First-principles data

Crystal  Symmetry  Case  Functional  Remark  Result
amorphous Al$_{2}$O$_{3}$ with an amorphous ZrO$_{2}$ overlayer  -  Zr atom (bonded to 5 O at 1.98 to 2.14 Å; 2.2 Å from the defect's centre; 1.0 Å into the amorphous ZrO2 from the interface) at an O vacancy (charge +2; 0.1 Å into the amorphous Al2O3 from the interface) in a stack  HSE06 ΔSCF  atoms' shifts narrowly missed their lab check; one small model of the interface; includes a wider rearrangement of the stack; atoms move off their sites; the defect has rebonded away from its first site  Zr 3d core-electron binding energy shift (ΔCEBE), zeroed at the interior average of the amorphous ZrO$_{2}$ film without the defect 0.61 eV
α-Al$_{2}$O$_{3}$  R$\bar{3}$c  defect pair of zirconium at the aluminum position and zirconium at the aluminum position, charge 0, atom: Zr with 6 O at 2.07 to 2.17 Å and 1 Zr at 2.61 Å, part of the defect  PBEsol ΔSCF on r2SCAN geometries  such values missed their lab check, which had only other elements; the ground state's spin is unsure; less sure, as charge may have moved towards the hole  ΔE$_{B}$(Zr 3d) relative to Zr_Al (q = +1) -2.99 eV
zircon-type ZrSiO$_{4}$  -  defect pair of a vacancy on the oxygen sublattice and hydrogen at an interstitial site, charge -1, atom: Zr with 1 H at 1.93 Å and 7 O at 2.17 to 2.53 Å, 1.8 Å from the defect  HSE06 ΔSCF on r2SCAN geometries  such values missed their lab check, which had only other elements  Zr 3d BE shift vs. pristine crystal -1.66 eV
monoclinic HfO$_{2}$  P2$_{1}$/c  defect pair of aluminum at the hafnium position and zirconium at the hafnium position, charge -1, atom: Zr with 7 O at 2.04 to 2.33 Å, part of the defect  PBEsol ΔSCF on r2SCAN geometries  such values missed their lab check, which had only other elements  ΔE$_{B}$(Zr 3d) relative to Zr_Hf (q = 0) -0.09 eV
Hf$_{0.5}$Zr$_{0.5}$O$_{2}$/SiO$_{2}$/(001) Si heterostructure  -  Zr atom (bonded to 6 O at 2.04 to 2.32 Å; 2.3 Å from the defect's centre; 3.0 Å into the amorphous Hf0.5Zr0.5O2 from the SiO2/Hf0.5Zr0.5O2 interface nearest the channel's lower face) at an O vacancy (charge 0; 2.8 Å into the amorphous Hf0.5Zr0.5O2 from the SiO2/Hf0.5Zr0.5O2 interface nearest the channel's lower face) in a stack  r2SCAN ΔSCF on HSE06 geometries  atoms' shifts narrowly missed their lab check; one small model of the interface; a final state kept from drawing electrons into an empty level  Zr 3d core-electron binding energy shift (ΔCEBE), zeroed at the interior average of the amorphous Hf$_{0.5}$Zr$_{0.5}$O$_{2}$ film without the defect -0.68 eV
orthorhombic Hf$_{0.5}$Zr$_{0.5}$O$_{2}$(100)/amorphous SiO$_{2}$ stack  -  Zr atom (bonded to 6 O at 2.04 to 2.30 Å and 1 Si at 2.76 Å; 2.1 Å from the defect's centre; 1.3 Å into the orthorhombic Hf0.5Zr0.5O2 from the interface) at an O vacancy (charge -2; 0.4 Å into the orthorhombic Hf0.5Zr0.5O2 from the interface) in a stack  HSE06 ΔSCF  atoms' shifts narrowly missed their lab check; one small model of the interface; the alloy is an ordered stand-in  chemical shift of the Zr 3d line relative to its mean in defect-free orthorhombic Hf$_{0.5}$Zr$_{0.5}$O$_{2}$ -1.79 eV
wurtzite AlN  P6$_{3}$mc  defect pair of zirconium at the aluminum position and a nitrogen self-interstitial, charge 0, atom: Zr with 6 N at 2.05 to 2.83 Å, part of the defect  r2SCAN ΔSCF  such values missed their lab check, which had only other elements  ΔE$_{B}$(Zr 3d) relative to Zr_Al (q = +1) -1.18 eV; Zr 3d BE shift due to initial-state effects, relative to the Zr-on-Al defect at q = +1 -1.12 eV; final-state component of the Zr 3d CLS (vs. Zr_Al with q = +1) -0.06 eV
TiN(001)/m-ZrO$_{2}$(010)/TiN(001) (+5.5 O/nm²)  -  Zr atom (bonded to 6 O at 2.07 to 2.33 Å and 1 N at 2.35 Å; bonded to the added N; 3.0 Å into the monoclinic ZrO2(010) from the electrode's outer plane) at N on O's site (0.7 Å outside the electrode's outer plane) in a stack  PBEsol ΔSCF on r2SCAN geometries  atoms' shifts narrowly missed their lab check; one small model of the interface; includes a wider rearrangement of the stack; atoms move off their sites; a final state screened by an electron from the metal, up to 1 eV under the poorly screened one; the shift's zero is unsure by a few tenths of an eV  Zr 3d binding energy shift referenced to the average in defect-free monoclinic ZrO$_{2}$(010) at 3–5.5 Å from the metal -0.19 eV; Zr 3d core-level shift in the initial-state approximation, referenced to the average over sites 3–5.5 Å from the metal in defect-free m-ZrO$_{2}$(010) 0.28 eV; final-state relaxation contribution to the Zr 3d binding energy shift relative to the average for atoms 3 to 5.5 Å from the metal in pristine monoclinic ZrO$_{2}$(010) -0.47 eV
monoclinic ZrO$_{2}$  P2$_{1}$/c  defect pair of tantalum at the zirconium position and a vacancy on the oxygen sublattice, charge +1, on the O site with 4 Zr at 2.15 to 2.27 Å, atom: Zr with 6 O at 2.05 to 2.25 Å, 2.2 Å from the defect  PBEsol ΔSCF on r2SCAN geometries  such values missed their lab check, which had only other elements  Zr 3d BE shift vs. pristine crystal -0.57 eV
HfZrO4  Pc  C on O's site next to La on Hf's site, polar orthorhombic phase, Hf and Zr in alternate (001) planes, charge +1, on the O site with 2 Hf at 2.12 to 2.24 Å and 2 Zr at 2.15 to 2.26 Å, atom: Zr with 6 O at 2.04 to 2.22 Å and 1 C at 2.36 Å, 2.4 Å from the defect  PBEsol ΔSCF on r2SCAN geometries  such values missed their lab check, which had only other elements  Zr 3d BE shift vs. pristine crystal -0.46 eV